Calculated properties

crystal & system & method & remark & ¹⁷O quadrupolar coupling constant C_Q [MHz] & asymmetry parameter of the nuclear quadrupole interaction \\
\hline
low-density a-InGaZnO$_{4}$ (ρ = 5.53 g/cm³) & O atom (bonded to 3 Ga at 1.84 to 1.86 Å), pristine, quenched model 1 & r2SCAN meta-GGA & such values missed their lab check; a learned potential made the glass & 4.99 & 0.22 \\